Computed values

r2SCAN run on amorphous InGaZnO4, O atom (bonded to 1 In, 1 Ga and 1 Zn; 3.19 Å from the defect) at interstitial H (charge +1; as a hydroxyl; nearest metals Ga at 2.5 Å, Ga at 2.6 Å, In at 2.6 Å, Ga at 2.9 Å and Zn at 3.1 Å) (remark: not checked against measurements; a learned potential made the glass; without the cell's charged background, about 0.2 eV higher per unit of positive charge; with the core hole its sign may differ) finished: initial-state contribution to the O 1s binding energy shift from the average over O atoms in the defect-free film = -0.46 eV, defect-induced initial-state shift in the O 1s binding energy of the same atom = 0.11 eV